Calculated properties

a free-standing (001) film of 6 cation layers cut from polar orthorhombic (Pca21) HfO2, polar axis c, at +3% biaxial strain, with 1 × (OH⁻ added on the positive face and H⁺ added on the negative face) per 28 Å² cell by r2SCAN+rVV10 (remark: not checked against measurements) => average Bader charge on the cations of cation plane 1, counting from the surface with positive polarization charge 2.63 e, average Bader charge on the cations of cation plane 2, counting from the surface with positive polarization charge 2.67 e, average Bader charge on the cations of cation plane 3, counting from the surface with positive polarization charge 2.67 e, average Bader charge on the cations of cation plane 4, counting from the surface with positive polarization charge 2.67 e, average Bader charge on the cations of cation plane 5, counting from the surface with positive polarization charge 2.66 e, average Bader charge on the cations of cation plane 6, counting from the surface with positive polarization charge 2.62 e
substrate-free ZrO<sub>2</sub> film with a thickness of 2 cation layers, cut parallel to the (111) plane of the polar Pca21 crystal, P ∥ c, OH⁻(ads) on the P+ face and H⁺(ads) on the P− face, 1 of each per 46 Å² cell by r2SCAN+rVV10 (remark: not checked against measurements) => average Bader charge on the cations of cation plane 1, counting from the surface with positive polarization charge 2.66 e, average Bader charge on the cations of cation plane 2, counting from the surface with positive polarization charge 2.65 e
free-standing (101) slab of tetragonal (P42/nmc) Hf<sub>0.5</sub>Zr<sub>0.5</sub>O<sub>2</sub> with 2 cation layers, indices based on a 3.6 × 3.6 × 5.2 Å unit cell, alternating Hf/Zr layers, 4 substitution(s) of 2 F for one O per 45 Å² on each side by r2SCAN+rVV10 (remark: not checked against measurements; the film left that phase as it relaxed, and what it became depends on the search; the phase may yet survive in DFT) => average Bader charge on the cations of cation plane 1, counting inwards from the surface (mean of the two sides) 2.74 e